{"formula": "IrAuZn2", "sg": "I4/mmm", "xc": "r²SCAN", "formation energy from the elements [eV atom⁻¹]": -0.21}
{"formula": "B3 H12 N1", "sg": "Cmcm", "xc": "r2SCAN+rVV10", "theoretical Eg^dir [eV]": 5.99}
{"formula": "Mn2 Se6 Ti1", "sg": "C2/m", "xc": "r2SCAN+rVV10", "d ln M/d ln V": 0.34, "bulk modulus under hydrostatic loading [GPa]": 28.5}
{"formula": "O6 Sn1 Te1 Zn1", "sg": "P321", "xc": "r2SCAN+SOC", "valence-band spin splitting [meV]": 0.00, "conduction-band spin splitting [meV]": 0.00}
{"formula": "Zn3 Zr5", "sg": "I4/mcm", "xc": "r²SCAN", "net magnetization [μ_B/atom]": 0.40}
{"formula": "Ca1 Ir1 Ni4", "sg": "Cmmm", "xc": "r²SCAN", "electronic density of states N(EF) with SO coupling [per eV per atom]": 1.01, "spin-orbit-corrected cohesive energy E_coh [eV atom⁻¹]": 4.59}
{"formula": "Pd7 Sb2 Zr1", "sg": "I4/mmm", "xc": "r²SCAN", "Re(ε) at 633 nm": -3.4, "optical dielectric constant (imaginary part, 633 nm)": 33}
{"formula": "tetragonal Mo2B", "sg": "I4/mcm", "xc": "r²SCAN", "reflectance dip wavelength [nm]": 440, "minimum reflectance of the dip [%]": 52}